Computed values

The Ca_{Zr}–Ga_{Zr} center in monoclinic ZrO2 was studied in HSE06 hybrid DFT (remark: the host may rearrange around Ca_Zr–Ga_Zr(-1); the host may rearrange around Ca_Zr(0)), where its association energy (Ca_{Zr} (q = 0) + Ga_{Zr} (q = -1) ⇌ (Ca_{Zr}–Ga_{Zr}) (q = -1), > 0 is attractive) equals 1.10 eV. The Zr_{Hf}–Li_{i} center in monoclinic HfO2 was studied in HSE06 hybrid DFT (remark: some electrons of Zr_Hf–Li_i(0) may be the host's own), where its association energy (Zr_{Hf} (q = 0) + Li_{i} (q = 0) ⇌ (Zr_{Hf}–Li_{i}) (q = 0), > 0 is attractive) equals 0.28 eV. Within HSE06 hybrid DFT, C on N's site next to Ca on Ga's site in wurtzite GaN [P63mc] (remark: C_N–Ca_Ga(+4) may not be converged; the host may rearrange around C_N(+3)) is found to have an association energy (Fermi energy at the valence band edge, > 0 is attractive) of 3.54 eV. Within HSE06 hybrid DFT, the Si_{Hf}–V_{Zr} center in monoclinic HfZrO4 [Pc] (ordered alloy structure) (remark: the host may rearrange around Si_Hf–v_Zr(-1); Si_Hf–v_Zr can rearrange into a lower defect; the host may rearrange around v_Zr(-1); v_Zr can rearrange into a lower defect) is found to have an association energy (Si_{Hf} (q = 0) + V_{Zr} (q = -1) ⇌ (Si_{Hf}–V_{Zr}) (q = -1), > 0 is attractive) of 0.93 eV. The Zr_{Si}–Na_{i} center in α-quartz SiO2 [P3221] was studied in HSE06 hybrid DFT (remark: the host may rearrange around Zr_Si–Na_i(-1); the host may rearrange around Na_i(-1)), where its association energy (Zr_{Si} (q = 0) + Na_{i} (q = -1) ⇌ (Zr_{Si}–Na_{i}) (q = -1), > 0 is attractive) equals 1.10 eV. Within HSE06 hybrid DFT, C on Al's site next to Ca on Al's site in α-Al2O3 [R-3c] (remark: C_Al–Ca_Al(-6) can rearrange into a lower defect; C_Al–Ca_Al(-6) has rearranged away from the named sites; the host may rearrange around C_Al–Ca_Al(-6); C_Al–Ca_Al(-6) may not be converged; the host may rearrange around C_Al(-3)) is found to have an association energy (Fermi energy at the conduction band edge, > 0 is attractive) of 0.73 eV. Within HSE06 hybrid DFT, the O_{C}–N_{i} center in 4H-SiC [P63mc] (remark: O_C–N_i(+1) can rearrange into a lower defect; O_C–N_i can rearrange into a lower defect; N_i can rearrange into a lower defect) is found to have an association energy (Fermi energy at the valence band edge, > 0 is attractive) of -0.18 eV and an association energy (Fermi energy at mid-gap, > 0 is attractive) of 2.47 eV.